Computed values

amorphous 5:1:6 indium-gallium-zinc oxide, O vacancy with one H 2.4 Å away (charge 0; as H on metal; the missing O was bonded to 2 In and 2 Zn; the metals nearest to the vacant site are In at 1.8 Å, In at 2.0 Å, In at 2.5 Å, Zn at 2.5 Å and Zn at 2.8 Å) / LAK on r2SCAN geometries (remark: not checked against measurements; a learned potential made the glass; it may ionize in a larger cell; this form is never the stable one in HSE06) / RMS field spread σB of the whole In, Ga and H EPR hyperfine pattern about its center of gravity 280.6 mT / root-mean-square width of the entire electron spin resonance spectrum arising from indium, gallium and hydrogen hyperfine interactions (neglecting the nucleus that broadens it most) 76.2 mT / spin participation ratio (as a fraction of a cell of about 160 atoms) 0.067
rutile SnO2, Nb(Sn)-Al(Sn) complex, ground-state configuration in each charge state / HSEsol (remark: not checked against measurements) / algebraically smallest eigenvalue of Pij, the elastic dipole tensor, in the 0 charge state (positive if the crystal expands) -19.0 eV / second-largest principal component of the elastic dipole tensor for charge state 0 (positive if the defect expands the lattice) -14.1 eV / maximum eigenvalue of the elastic dipole tensor Pij for q = 0 (positive = expansive) -9.7 eV
amorphous 1:3:2 indium-gallium-zinc oxide, O atom (bonded to 2 In, 1 Ga and 1 Zn; to 2 In and 1 Ga without the defect; 3.21 Å from the defect) at interstitial H (charge +1; as a hydroxyl; nearest metals Ga at 2.4 Å, Ga at 2.5 Å, Ga at 2.5 Å, Zn at 2.6 Å and In at 3.1 Å) / r2SCAN (remark: such values missed their lab check; a learned potential made the glass) / ¹⁷O quadrupolar coupling constant C_Q 3.50 MHz / quadrupole asymmetry parameter η 0.21
(0001)-oriented α-Al2O3 with a hydroxylated surface (15.3 bridging OH sites/nm²), band of the antisymmetric deformation of CH3 bonded to N (mixed with the antisymmetric deformation of CH3 bonded to Si; 4 modes per cell) at the reacting site before the step O-H* + O-SiMe2(NMe2)* → (O)2SiMe2* + HNMe2 (earlier: SiMe2(NMe2)2 binds at O-H and loses NMe2 as HNMe2), slab model with a cell area of 1.4 nm² / rev-vdW-DF2 (remark: not checked against measurements) / absolute IR intensity A per cell (E-field perpendicular to the surface) 12 km/mol